Computed values

When a neutral O vacancy (next to 2 Nb) in Ba3MgNb2O9 [P-3m1] (30-atom cell, from the pure elements) is calculated with r2SCAN meta-GGA, the E$_{f}$ is 6.62 eV.